Simulation summary

r2SCAN gives Zr2Co2Ga [C2/m] a mean density of states in a window of roughly ±0.4 eV centred on EF of 0.888 states/eV per atom. PBEsol predicts that MoAlN2 [P3m1] has a mean density of states in a window of roughly ±0.4 eV centred on EF of 0.616 states/eV per atom. r2SCAN predicts that a neutral vacancy on the S sublattice (site 1 of 4) in trigonal VW3S4Se4 [P3m1, #156] (36-atom cell) has a mean density of states in a window of roughly ±0.4 eV centred on EF of 0.113 states/eV per atom, a spin polarization near the Fermi level of -39.67 %, a total spin moment ms of the cell of 2.846 μB and a maximum local spin moment of 0.962 μB. HSE06 predicts that a neutral Zn vacancy (5-fold site) in La3ScZn4 [P4/mmm] (32-atom cell) has a mean density of states in a window of roughly ±0.4 eV centred on EF of 0.785 states/eV per atom. LDA gives a Cl-for-S substitution (next to 2 Mo and 1 V) in orthorhombic zirconium molybdenum vanadium sulfide ZrMo2VS8 [Pmm2, #25] (1 in 16) a mean density of states in a window of roughly ±0.4 eV centred on EF of 0.463 states/eV per atom. r2SCAN predicts that a neutral vacancy on the Ti sublattice in tetragonal TiNbCo5Al intermetallic [P4/mmm, #123] (32-atom cell) has a mean density of states in a window of roughly ±0.4 eV centred on EF of 0.517 states/eV per atom, a spin polarization near the Fermi level of -42.83 %, a total spin moment ms of the cell of 7.269 μB and a maximum local spin moment of 1.397 μB. TASK gives hexagonal strontium nickel sulfide SrNiS3 [P6_3/mmc, #194] a mean density of states in a window of roughly ±0.4 eV centred on EF of 0.375 states/eV per atom. rev-vdW-DF2 predicts that monoclinic Pt3SSe3Te2 [Cm, #8] has a mean density of states in a window of roughly ±0.4 eV centred on EF of 0.258 states/eV per atom. r2SCAN predicts that a neutral Si-on-P antisite in Hf6Si2P [P31m] (54-atom cell) has a mean density of states in a window of roughly ±0.4 eV centred on EF of 0.325 states/eV per atom. PBEsol gives Ru4BeSn7 [Imma] (far pair) a mean density of states in a window of roughly ±0.4 eV centred on EF of 0.662 states/eV per atom. PBEsol predicts that orthorhombic magnesium platinum antimonide Mg2Pt5Sb [Pbam, #55] has a mean density of states in a window of roughly ±0.4 eV centred on EF of 0.364 states/eV per atom. HSE06 predicts that a neutral N interstitial in Ir3Ni4 [I4/mmm] (35-atom cell) has a mean density of states in a window of roughly ±0.4 eV centred on EF of 0.738 states/eV per atom. HSE06 gives a neutral vacancy on the O sublattice in orthorhombic hafnium zirconium oxide HfZr2O [Pnna, #52] (32-atom cell) a mean density of states in a window of roughly ±0.4 eV centred on EF of 0.406 states/eV per atom. HSE06 gives a neutral B interstitial defect in rhombohedral tin telluride Sn2Te3 [R-3m, #166] (35-atom cell) a mean density of states in a window of roughly ±0.4 eV centred on EF of 0.398 states/eV per atom. r2SCAN gives a neutral vacancy on the Ni sublattice in tetragonal Rh4Ni intermetallic [I4/mmm, #139] (25-atom cell) a mean density of states in a window of roughly ±0.4 eV centred on EF of 1.431 states/eV per atom. rev-vdW-DF2 gives NbTeS [Cm] a mean density of states in a window of roughly ±0.4 eV centred on EF of 0.825 states/eV per atom. rev-vdW-DF2 predicts that a neutral O interstitial defect in hexagonal Hf4SnC2Bi [P-6m2, #187] (32-atom cell) has a mean density of states in a window of roughly ±0.4 eV centred on EF of 0.374 states/eV per atom. LDA predicts that cubic TaCr2 intermetallic [Fd-3m, #227] has a mean density of states in a window of roughly ±0.4 eV centred on EF of 1.087 states/eV per atom. HSE06 predicts that an Al-for-Zn substitution (4-fold site) in tetragonal ThZn4 intermetallic [I4/mmm, #139] (1 in 20) has a mean density of states in a window of roughly ±0.4 eV centred on EF of 0.391 states/eV per atom. LDA predicts that trigonal Zr3S4Te2 [P3m1, #156] has a mean density of states in a window of roughly ±0.4 eV centred on EF of 0.269 states/eV per atom. HISS gives neutral Mg on the Au site in tetragonal MgAuCu2 intermetallic [P4/mmm, #123] (32-atom cell) a mean density of states in a window of roughly ±0.4 eV centred on EF of 0.237 states/eV per atom. HSE06 gives trigonal Pt2Cu intermetallic [P3m1, #156] a mean density of states in a window of roughly ±0.4 eV centred on EF of 0.504 states/eV per atom. MS1 gives trigonal TaHf2S4Se2 [P-3m1, #164] a mean density of states in a window of roughly ±0.4 eV centred on EF of 0.282 states/eV per atom. r2SCAN gives a neutral vacancy on the Sc sublattice (8-fold site) in monoclinic scandium bismuth arsenide Sc4BiAs2 [P2_1/m, #11] (28-atom cell) a mean density of states in a window of roughly ±0.4 eV centred on EF of 0.619 states/eV per atom. PBEsol predicts that neutral Mn on the Au site (site 2 of 3) in orthorhombic MnAu5Cu2 intermetallic [Pbam, #55] (32-atom cell) has a mean density of states in a window of roughly ±0.4 eV centred on EF of 0.392 states/eV per atom, a spin polarization near the Fermi level of -27.92 %, a total spin moment ms of the cell of 20.49 μB and a maximum local spin moment of 3.941 μB. r2SCAN predicts that a Cu-for-Rh substitution (9-fold site) in hexagonal YRh4Ga6 intermetallic [P-6m2, #187] (1 in 12) has a mean density of states in a window of roughly ±0.4 eV centred on EF of 0.374 states/eV per atom. r2SCAN gives a Pb-for-Zr substitution (site 1 of 3) in hexagonal hafnium zirconium nitride HfZr5N6 [P-6m2, #187] (1 in 20) a mean density of states in a window of roughly ±0.4 eV centred on EF of 0.260 states/eV per atom. HSE12 predicts that trigonal Co5Ag3 intermetallic [P3m1, #156] (remark: doubtful: the run may have ended in a false, metastable or unconverged electronic or spin state) has a mean density of states in a window of roughly ±0.4 eV centred on EF of 0.248 states/eV per atom, a spin polarization near the Fermi level of -13.39 % and a maximum local spin moment of 2.378 μB. r2SCAN gives the neutral Ba self-interstitial in hexagonal barium palladium phosphide BaPdP [P-6m2, #187] (24-atom cell) (remark: doubtful) a mean density of states in a window of roughly ±0.4 eV centred on EF of 0.265 states/eV per atom. rSCAN predicts that cubic Ta3Sn intermetallic [Pm-3n, #223] has a mean density of states in a window of roughly ±0.4 eV centred on EF of 0.970 states/eV per atom. r2SCAN gives a neutral He interstitial defect in monoclinic Si5C [P2/m, #10] (24-atom cell) a mean density of states in a window of roughly ±0.4 eV centred on EF of 0.078 states/eV per atom. r2SCAN predicts that a neutral vacancy on the Co sublattice in tetragonal Sc6RuCo intermetallic [I4/mmm, #139] (32-atom cell) has a mean density of states in a window of roughly ±0.4 eV centred on EF of 0.853 states/eV per atom, a spin polarization near the Fermi level of 31.59 % and a maximum local spin moment of 1.225 μB.